Simulation summary

When the reaction Mg-O-H* + Hf(NMe2)4 → Mg-O-Hf(NMe2)3* + HNMe2 (next cycle's ligand exchange; following O-H* + MgCp2 → O-Mg(C5H5)* + CpH and then O-Mg(C5H5)* + H2O → O-Mg(OH)* + CpH; the grafted Mg is bonded to two O and one OH of the surface) on α-cristobalite SiO2(101) surface with a single-silanol density of 4.9 nm⁻² (1.63 nm² cell) is calculated with r²SCAN+rVV10 (remark: this method missed its lab check on barriers; a barrierless path may exist; a lower path may exist; the reference surface relaxed to a lower form), the ETS relative to separated reactants is -1.18 eV, the Ea,rev (from adsorbed products) is 1.14 eV and the max(Ej − Ei) over all states i and later states j of the reaction path, including the desorbed state is 1.26 eV.